compound, system, functional, remark, result
a-Ga₂O₃, "Ga atom (bonded to 6 O at 1.86 to 2.21 Å), defect-free, quenched sample 5", r2SCAN with semicore states, such values missed their lab check; a learned potential made the glass, quadrupole coupling C_Q of ⁷¹Ga -18.7 MHz
amorphous In-Ga oxide (In:Ga = 1:5), "Ga atom (bonded to 5 O; 3.92 Å from the defect) at an O vacancy (charge 0; the missing O was bonded to 1 In and 2 Ga; nearest metals In at 1.4 Å, Ga at 1.5 Å, Ga at 2.5 Å, In at 3.4 Å and Ga at 3.6 Å)", HSE06 on r2SCAN geometries, such values missed their lab check; a learned potential made the glass, quadrupole coupling C_Q of ⁷¹Ga 14.2 MHz
amorphous gallium zinc oxide with an atomic Ga:Zn ratio of 2:1, "Ga atom (bonded to 4 O at 1.81 to 1.91 Å), defect-free, quenched sample 8", LAK on r2SCAN geometries, such values missed their lab check; a learned potential made the glass, quadrupole coupling C_Q of ⁷¹Ga 18.5 MHz
amorphous oxide with a metal composition of In:Ga:Zn = 1:4:1, "Ga atom (bonded to 4 O; 3.54 Å from the defect) at an O vacancy holding one H (charge -1; as H on metal; the missing O was bonded to 3 Ga; nearest metals Ga at 1.7 Å, Ga at 1.7 Å, Ga at 1.7 Å, Ga at 3.5 Å and Ga at 3.7 Å)", LAK on r2SCAN geometries, "such values missed their lab check; a learned potential made the glass; metals trap two of the electrons, and in HSE06 such forms are almost never as stable as charge +1", quadrupole coupling C_Q of ⁷¹Ga -20.8 MHz
amorphous gallium zinc oxide with an atomic Ga:Zn ratio of 5:1, "Ga atom (bonded to 4 O; 3.73 Å from the defect) at an O vacancy (charge 0; the missing O was bonded to 3 Ga; nearest metals Ga at 1.6 Å, Ga at 1.6 Å, Ga at 2.9 Å, Zn at 3.7 Å and Ga at 3.7 Å)", r²SCAN, such values missed their lab check; a learned potential made the glass, quadrupole coupling C_Q of ⁷¹Ga 10.4 MHz; field-gradient asymmetry η 0.55
amorphous oxide with a metal composition of In:Ga:Zn = 1:3:2, "Ga atom (bonded to 6 O; to 5 O without the defect; 2.44 Å from the defect) at interstitial H (charge -1; as a hydroxyl; nearest metals Zn at 2.4 Å, Ga at 2.4 Å, In at 2.7 Å, Zn at 2.8 Å and Zn at 2.8 Å)", HSE06 on r2SCAN geometries, "such values missed their lab check; a learned potential made the glass; metals trap two of the electrons, and in HSE06 such forms are almost never as stable as charge +1; the sign means little, as η is near 1", quadrupole coupling C_Q of ⁷¹Ga 15.9 MHz
amorphous gallium zinc oxide with an atomic Ga:Zn ratio of 1:5, "Ga atom (bonded to 5 O; 3.37 Å from the defect) at interstitial H (charge -1; as H on metal; nearest metals Zn at 1.6 Å, Ga at 1.7 Å, Ga at 3.1 Å, Zn at 3.2 Å and Zn at 3.4 Å)", HSE06 on r2SCAN geometries, such values missed their lab check; a learned potential made the glass; usually not the lowest form at this charge, quadrupole coupling C_Q of ⁷¹Ga -14.6 MHz
amorphous gallium zinc oxide with an atomic Ga:Zn ratio of 1:2, "Ga atom (bonded to 5 O; 3.73 Å from the defect) at interstitial H (charge -1; as H on metal; nearest metals Zn at 1.6 Å, Ga at 2.9 Å, Zn at 3.0 Å, Zn at 3.2 Å and Ga at 3.4 Å)", LAK on r2SCAN geometries, such values missed their lab check; a learned potential made the glass; usually not the lowest form at this charge, quadrupole coupling C_Q of ⁷¹Ga 20.7 MHz
amorphous oxide with a metal composition of In:Ga:Zn = 3:2:1, "Ga atom (with a share of the trapped electrons; neighbours O at 1.88, 1.91 and 1.94 Å; nearest metal Ga at 2.38 Å; 1.73 Å from the defect) at an O vacancy holding one H (charge -1; as H on metal; the missing O was bonded to 2 In and 2 Ga; nearest metals Ga at 1.6 Å, Ga at 1.7 Å, In at 2.5 Å, In at 2.9 Å and In at 3.5 Å)", r²SCAN, "such values missed their lab check; a learned potential made the glass; metals trap two of the electrons, and in HSE06 such forms are almost never as stable as charge +1; includes a lasting rearrangement of the glass; the sign means little, as η is near 1", quadrupole coupling C_Q of ⁷¹Ga 23.3 MHz; field-gradient asymmetry η 0.96
amorphous Ga-Zn oxide (Ga:Zn = 1:1), "Ga atom (neighbours O at 1.84, 1.90 and 1.90 Å; H at 1.59 Å; nearest metal Ga at 2.95 Å; 1.59 Å from the defect) at an O vacancy holding one H (charge +1; as H on metal; the missing O was bonded to 1 Ga and 3 Zn; nearest metals Ga at 1.9 Å, Zn at 2.1 Å, Zn at 2.7 Å, Ga at 2.8 Å and Zn at 3.1 Å)", LAK on r2SCAN geometries, such values missed their lab check; a learned potential made the glass, quadrupole coupling C_Q of ⁷¹Ga 15.9 MHz; field-gradient asymmetry η 0.57
amorphous oxide with a metal composition of In:Ga:Zn = 2:3:1, "Ga atom (bonded to 4 O; to 5 O without the defect; 3.86 Å from the defect) at interstitial H (charge -1; as a hydroxyl; nearest metals Ga at 2.3 Å, Ga at 2.3 Å, Ga at 2.7 Å, In at 2.8 Å and In at 2.9 Å)", HSE06 on r2SCAN geometries, "such values missed their lab check; a learned potential made the glass; metals trap two of the electrons, and in HSE06 such forms are almost never as stable as charge +1", quadrupole coupling C_Q of ⁷¹Ga 12.6 MHz
amorphous oxide with a metal composition of In:Ga:Zn = 3:1:1, "Ga atom (bonded to 4 O; 3.98 Å from the defect) at an O vacancy with one H 3.4 Å away (charge -1; as H on metal; the missing O was bonded to 2 In, 1 Ga and 1 Zn; the metals nearest to the vacant site are In at 1.9 Å, In at 1.9 Å, In at 2.5 Å, Zn at 2.5 Å and Ga at 3.3 Å)", HSE06 on r2SCAN geometries, "such values missed their lab check; a learned potential made the glass; metals trap two of the electrons, and in HSE06 such forms are almost never as stable as charge +1; the sign means little, as η is near 1", quadrupole coupling C_Q of ⁷¹Ga 10.8 MHz
amorphous In-Ga oxide (In:Ga = 1:2), "Ga atom (bonded to 4 O at 1.83 to 1.88 Å) (the lower in coupling of 2 such), defect-free, quenched sample 3", LAK on r2SCAN geometries, such values missed their lab check; a learned potential made the glass, quadrupole coupling C_Q of ⁷¹Ga -10.9 MHz
amorphous oxide with a metal composition of In:Ga:Zn = 1:3:6, "Ga atom (bonded to 4 O; 3.81 Å from the defect) at interstitial H (charge -1; as a hydroxyl; nearest metals Ga at 2.5 Å, Zn at 2.7 Å, Ga at 2.8 Å, Zn at 2.9 Å and In at 2.9 Å)", HSE06 on r2SCAN geometries, "such values missed their lab check; a learned potential made the glass; metals trap two of the electrons, and in HSE06 such forms are almost never as stable as charge +1; includes a lasting rearrangement of the glass", quadrupole coupling C_Q of ⁷¹Ga 12.7 MHz
amorphous oxide with a metal composition of In:Ga:Zn = 2:1:3, "Ga atom (bonded to 5 O; 2.66 Å from the defect) at an O vacancy with one H 3.6 Å away (charge -1; as H on metal; the missing O was bonded to 1 In, 2 Ga and 1 Zn; the metals nearest to the vacant site are Ga at 1.3 Å, In at 1.7 Å, Zn at 2.7 Å, Ga at 3.1 Å and Zn at 3.3 Å)", HSE06 on r2SCAN geometries, "such values missed their lab check; a learned potential made the glass; metals trap two of the electrons, and in HSE06 such forms are almost never as stable as charge +1", quadrupole coupling C_Q of ⁷¹Ga 26.0 MHz
amorphous indium gallium oxide with an atomic In:Ga ratio of 1:1, "Ga atom (bonded to 4 O; 3.75 Å from the defect) at an O vacancy holding one H (charge +1; as H on metal; the missing O was bonded to 1 In and 2 Ga; nearest metals Ga at 1.6 Å, In at 2.1 Å, Ga at 2.1 Å, In at 3.5 Å and Ga at 3.7 Å)", HSE06 on r2SCAN geometries, "such values missed their lab check; a learned potential made the glass; the sign means little, as η is near 1", quadrupole coupling C_Q of ⁷¹Ga 17.8 MHz